| crystal | case | method | remark | size of the vacuum-level shift from one face to the other [eV] |
|---|---|---|---|---|
| freestanding (001)-oriented monoclinic HfO2 (P21/c) thin film with a thickness of 2 cation layers | H2O adsorbed on both faces, 2 per 26 Å² on each | r2SCAN on r2SCAN+rVV10 geometries | not checked against measurements; sensitive to the arrangement of H | 0.00 |
| freestanding (110)-oriented monoclinic Hf0.5Zr0.5O2 (P21/c) thin film with a thickness of 8 cation layers | cations ordered in alternating Hf and Zr planes, 3 H2O per surface, in-plane cell area 38 Å² | LDA on r2SCAN+rVV10 geometries | not checked against measurements; sensitive to the arrangement of H | 0.08 |
| a free-standing (110) film of 8 cation layers cut from polar orthorhombic (Pca21) ZrO2 | polar axis c, with 4 H2O taken up on each face per 37 Å² cell | r2SCAN on r2SCAN+rVV10 geometries | not checked against measurements; some molecules are loosely bound and turn easily; sensitive to the arrangement of H | 0.00 |
| a free-standing (10-10) film of 6 cation layers cut from wurtzite (P63mc) ZnO | 2×1 cell, with 3 HF taken up on each face per 34 Å² cell | r2SCAN on r2SCAN+rVV10 geometries | not checked against measurements; sensitive to the arrangement of H | 0.02 |